- NH$_{3}$-facilitated splitting of the Si–N linkage of Si(OH)$_{3}$-NHSiH$_{3}$ (a molecular model of silicon nitride) by water in aqueous media, 3 further explicit waters, etchant at 1 mol/L, associative path: LC-ωPBE-D3(BJ)/SMD//B3LYP-D4 (remark: this method missed its lab check; ωB97M-V's Si-N barriers are far below those from measured etch rates) free energy of activation ΔG$_{act}$ (25 °C, max. rise from reactants or any prior minimum) 61.7 kJ mol⁻¹, log10 of the pseudo-first-order Eyring rate constant per bond in s⁻¹ at 25 °C and 1 mol/L etchant 2.0
- reduced-density amorphous InGaZnO$_{4}$ (ρ = 5.24 g cm⁻³), In atom (neighbours O at 2.05, 2.10, 2.11, 2.13 and 2.14 Å; nearest metal In at 3.19 Å; 3.24 Å from the defect) at interstitial H (charge 0; as H on metal; nearest metals Zn at 1.8 Å, Ga at 3.1 Å, Zn at 3.2 Å, In at 3.2 Å and In at 3.3 Å): HSE06 on r2SCAN geometries (remark: a learned potential made the glass; this form is never the stable one in HSE06) s contribution to the local spin moment in the PAW sphere -0.001 electrons, atomic p spin population (PAW sphere) -0.001 electrons, local d spin magnetization in the PAW sphere 0.000 electrons
- bare W(110), tetrakis(dimethylamido)hafnium adsorbed on a full inhibitor layer of iodoethane (bound by EtI → C2H4* + I* + ½ H2; 2.7 per nm²), 1.48 nm² cell: r2SCAN+rVV10 (remark: not checked against measurements) E$_{ads}$ of the molecule (negative = bound) -0.82 eV
- amorphous Ga-Zn oxide (Ga:Zn = 2:1), O atom (bonded to 2 Ga and 1 Zn; 2.77 Å from the defect) at interstitial H (charge +1; as a hydroxyl; nearest metals Ga at 2.4 Å, Zn at 2.5 Å, Ga at 2.7 Å, Ga at 2.8 Å and Zn at 2.8 Å): DFT (r2SCAN) (remark: not checked against measurements; a learned potential made the glass; without the cell's charged background, about 0.2 eV higher per unit of positive charge; with the core hole its sign may differ) initial-state ΔBE(O 1s) vs. the O mean in the defect-free film 0.15 eV, initial-state O 1s core-level binding energy shift relative to the same atom in the defect-free structure 0.21 eV
- cubic MgO (magnesia) (space group Fm-3m, No. 225), Ga$_{\mathrm{Mg}}$, in its lowest form at each charge: DFT (r2SCAN) (remark: not checked against measurements) relaxation volume at charge +1, Fermi level at the top of the valence band -0.4 Å^3, charge-state +1 relaxation volume, Fermi level pinned to the conduction band edge 9.4 Å^3, biaxial strain coefficient of the formation energy ((001) plane, tensile strain positive) in charge state +1, Fermi energy at the valence-band maximum 6 meV/%, strain coefficient of the formation energy for uniaxial stress along [110], tension positive, charge state q = +1, E$_{F}$ = VBM 3 meV/%
- otherwise H-covered Si(001)-2×1, with its top layer of Ge, reaction Cl* + H* → HCl(g) (recombinative desorption; both atoms leave one Ge atom) with both atoms from the first of two neighbouring top atoms that aren't dimerised (GeH-Cl and GeH-H), 2.36 nm² cell: RPBE//r2SCAN+rVV10 (remark: r2SCAN+rVV10 missed its lab check on barriers) activation barrier 1.57 eV, reverse barrier from the adsorbed products 0.82 eV
- cubic boron arsenide (space group F-43m, No. 216), Mo$_{\mathrm{B}}$: G0W0 from r2SCAN + r2SCAN relaxation energies (remark: less sure for a partly filled d or f shell; not converged with the cell's size; not checked against measurements) ε(-1/0) − E$_{v}$ 1.45 eV
- Te-doped Ge (Fd-3m, 8.1×10²⁰ cm⁻³, 1.85 at.% substitutional Te), periodic array of neutral dopants, at the undoped r2SCAN lattice, site symmetry -43m: DFT (r2SCAN) (remark: not checked against measurements) mean radius R$_{1}$ of the first coordination shell of Te 2.709 Å, distance of Te from the ideal lattice position 0.00 Å, average distance from the original host atom to its nearest neighbors before substitution 2.458 Å
- InP (F-43m) with Te on 1.56% of the P sites (3.1×10²⁰ cm⁻³), periodic array of neutral dopants, at the undoped r2SCAN+rVV10 lattice, no spin-orbit coupling: DFT (r2SCAN) (remark: not checked against measurements) folding-corrected band slope dE/dk at the Fermi surface relative to the undoped band's 1, spectral weight retained by the unfolded band at E$_{F}$ 99 %, Te-derived fraction of the band at the Fermi level E$_{F}$ 0.7 %, site-projected band weight at the Fermi surface (replaced atom, before doping) 0.6 %
- Ru(0001) (clean surface), RuO4 adsorbed on a full inhibitor layer of 1,2,4-triazole (bound by triazole → C2H3N3*; 3.8 per nm²), less one molecule per cell,, 1.57 nm² cell: rev-vdW-DF2//r2SCAN+rVV10 (remark: not checked against measurements) E$_{ads}$ of the molecule (negative = bound) -3.44 eV
- (0001)-oriented β-Si$_{3}$N$_{4}$ with 6.0 NH$_{2}$ and 6.0 NH surface species per nm², band of the rock of NH2 bonded to two Si (one mode per cell) at the reacting site before the step N-MoF5* + NH3 → N-MoF4(NH2)* + HF (earlier: MoF6 binds at N-H and loses F as HF; one surface proton had also moved), 1.5 nm² cell: DFT (PBEsol) (remark: not checked against measurements; less sure, as it couples to atoms that were held; rough, from few k-points) absolute IR intensity A per cell (E ∥ surface, both directions summed) 110 km/mol
- GaN(0001) with every outermost Ga singly capped (NH$_{2}$:NH$_{3}$ = 3:1), following NH$_{2}$ → F ligand exchange at 8.6 nm⁻², 1.05 nm² cell: r2SCAN+rVV10 (remark: from a provisional projection; the polar slab has an unscreened field) mean ICOHP per F–Ga bond, added F with 1 Ga neighbours -6.82 eV, mean F-Ga bond order (ICOBI) for added F bonded to 1 Ga 0.62
- ZnSe (space group F-43m), coherent twin boundary on (111), a rotation twin, with 10×10²⁰ free electrons per cm³: LDA on r2SCAN geometries (remark: not checked against measurements) fault energy per unit area 15.1 mJ/m²
- CsCl-type PdBe, r2SCAN structure: r2SCAN + SOC + Boltzmann transport with a constant relaxation time (remark: the same calculation in r2SCAN missed its lab check on Hall coefficients for a constant mean free path; the lattice has imaginary phonons at 295 K in one or more functionals; the mean Hall coefficient's sign depends on the scattering that is assumed) ordinary R$_{H}$ at 295 K (low-field limit, negative if electron-like) 0.609 ×10⁻¹⁰ m³/C
- gaseous SF2Br, name: bromodifluorosulfur: binary-encounter-Bethe (BEB) theory on Hartree-Fock orbitals with an ωB97M-V threshold (remark: not checked against measurements) peak electron-impact TICS 8.05 Å², peak position of the electron-impact ionization cross section 88 eV
- short-circuited Ti(0001)/wurtzite Al$_{0.67}$Sc$_{0.33}$N(0001)/Ti(0001) capacitor, 8 cation planes thick, ordered alloy with zigzag chains of the rarer cation, hcp Ti strained to fit the film, single domain: r2SCAN+rVV10 (remark: not checked against measurements; an electrode reconstructed; an interface reacted) electric field across the film thickness (negative when opposing the polarisation) 1.6 MV/cm
- 3-atom tantalum cluster supported on the bare (10-10) surface of wurtzite ZnO, lowest form found, including any reaction with the surface: r2SCAN+rVV10 (remark: may include a change of the surface itself; it reacts with the surface, and a lower structure may well be missing) closest Ta···Ta contact within the cluster 3.21 Å, minimum distance to surface O atoms 1.79 Å, net atomic charge summed over the cluster, Bader method 7.19 e, Hirshfeld-partitioned net spin moment on the supported cluster 0.0 μ_B, binding energy of the cluster to the surface, relative to the free cluster in the same frozen geometry (positive if bound) 22.53 eV
- isolated neutral Cr–Ir atom pair, lowest electronic state found, the interaction energy over the bare nuclei's repulsion: scalar-relativistic r2SCAN (remark: not checked against measurements; lacks spin-orbit coupling, which matters here) screening function at an interatomic distance of 1.6 Å 0.000123, screening function at an interatomic distance of 1.8 Å -0.000102, screening function at an interatomic distance of 2 Å -0.000170
- loss of one H atom from adsorbed MoH$_{2}$ to the surface, forming MoH* and H*, on Si-terminated Mo$_{3}$Si(110): harmonic transition-state theory on r2SCAN+rVV10//rev-vdW-DF2 (remark: the same calculation in rev-vdW-DF2 missed its lab check on barriers) lg(k$_{fwd}$/s⁻¹) at 200 °C 10.8, lg(k$_{fwd}$/s⁻¹) at 300 °C 11.2, lg(k$_{fwd}$/s⁻¹) at 400 °C 11.5
- alpha-aluminum oxide, Mg$_{\mathrm{i}}$: DFT (r2SCAN) (remark: a lower state may be missing) number of unpaired electrons per defect of charge +2 0.0, number of unpaired electrons per defect of charge +1 1
- monoclinic hafnia (space group P2$_{1}$/c, No. 14), As$_{\mathrm{O}}$, on the O site with 3 Hf neighbours at a mean 2.08 Å, net spin 1 μB at charge +2 and 0 μB at charge +1, in a metastable form at charge +1: hybrid DFT (HSE06) (remark: it has rearranged away from the named sites; one charge is never the lowest (negative U); the host also self-traps holes; such barriers missed their lab check, and real ones can be far lower) classical barrier to hole trapping by the defect in charge state +1, from configuration-coordinate curves 1.02 eV, nonradiative hole capture barrier in the Marcus approximation, charge state +1 before capture 0.89 eV
- gaseous HfCp2Br2, name: dibromobis(cyclopentadienyl)hafnium: PBE0-D3(BJ)//ωB97X-D3(BJ) (remark: not checked against measurements) ionization energy without geometry relaxation 8.22 eV, IP_ad 8.07 eV, vertical electron affinity EA_v 0.41 eV, EA (adiabatic) 0.83 eV, E(neutral) − E(anion) at the anion's equilibrium geometry 1.08 eV
- bare TiN (100) substrate, surface Ti atom (bonded to 5 N, and to I of the adsorbate; 0.1 Å below the adsorbate-free surface's top heavy atom; one of 4 alike) beside intact adsorbed HfI4, coverage 0.86 per nm²: r2SCAN on r2SCAN+rVV10 geometries ground-state QTAIM charge of Ti 1.76 e, QTAIM charge of Ti in the presence of the core hole, including the hole's charge 1.39 e
- a-In–Ga–Zn–O with cation ratio In:Ga:Zn = 1:3:2, O atom (bonded to 1 In, 1 Ga and 1 Zn; 3.14 Å from the defect) at interstitial H (charge +1; as a hydroxyl; nearest metals Ga at 2.4 Å, In at 2.7 Å, In at 2.7 Å, Ga at 3.0 Å and Zn at 3.3 Å): LAK on r2SCAN geometries (remark: such values missed their lab check; a learned potential made the glass) C_Q(¹⁷O) 5.78 MHz